Calculated properties

ordered ZrHfSi₀.₂₅Ge₀.₇₅ (space group I4mm); PET-MAD-S 1.6 (machine-learned potential); lowest zone-center optical phonon frequency (negative if imaginary) 60.36 cm⁻¹
CsRbSbF5 (space group Amm2), +0.8% biaxial strain in the (100) plane; DFT (r2SCAN); lowest zone-center optical phonon frequency (negative if imaginary) 27.04 cm⁻¹; ε∞ (isotropic average) 2.347; isotropically averaged refractive index n(λ → ∞) 1.532
V₂Si (space group I4/mcm); DFT-LDA; lowest zone-center optical phonon frequency (negative if imaginary) 150.3 cm⁻¹
SnCu₂S₃ (space group Cc); MACE-MPA-0+D3(BJ) (machine-learned potential); lowest zone-center optical phonon frequency (negative if imaginary) 54.29 cm⁻¹